Q: What does r²SCAN give for RhMo<sub>2</sub>O<sub>6</sub>(110) surface in P4<sub>2</sub>/mnm?
A: The workfunction is 5.48 eV.

Task: estimate the r²SCAN result for FeCoP(001) surface in Pnma.
Answer: workfunction 4.48 eV

Task: estimate the r²SCAN result for Ta<sub>2</sub>C(110) surface in Cmce.
Answer: workfunction 4.17 eV

Q: What does r²SCAN give for Re<sub>7</sub>MnB<sub>16</sub>(001) surface in Pmma (no spin)?
A: The workfunction is 4.41 eV.

Task: estimate the r²SCAN result for CaRh<sub>3</sub>Ge<sub>2</sub>(101) surface in Imma.
Answer: workfunction 4.48 eV

Task: estimate the r2SCAN+rVV10 result for Pd<sub>6</sub>B(101) surface in C2/c.
Answer: workfunction 5.14 eV

Task: estimate the r²SCAN result for CaTa<sub>2</sub>N<sub>2</sub>(0001) surface in R-3m.
Answer: workfunction 3.26 eV

Task: estimate the r²SCAN result for the (101) surface of HfTaB3 in Cmcm.
Answer: workfunction 4.09 eV

Q: What does r2SCAN+rVV10 give for CuS<sub>2</sub>(001) surface in P-42<sub>1</sub>m?
A: The workfunction is 5.14 eV.

Task: estimate the r²SCAN result for Hf<sub>2</sub>TaGe<sub>2</sub>(201) surface in P4/mbm.
Answer: workfunction 4.34 eV

Task: estimate the r²SCAN result for MnCo<sub>2</sub>Si<sub>2</sub>(11-20) surface in P-3m1.
Answer: workfunction 4.62 eV

Q: What does r²SCAN give for NiSi<sub>3</sub>P<sub>4</sub>(102) surface in I-42m (no spin)?
A: The workfunction is 4.83 eV.